ordered Nb0.5Ta0.5C (P-6m2, #187)
functional: PET-OMat-S (machine-learned potential)
average volume per atom: 13.3 Å^3/atom